We ran SevenNet-0 (machine-learned potential) on Hf3TiBr10I2 [Cm] (remark: doubtful: it includes the strain energy of another functional's geometry) and found that its excess enthalpy over a mechanical mixture of Amm2 Ti2Br5I and Amm2 Hf2Br5I is -14.53 meV/atom.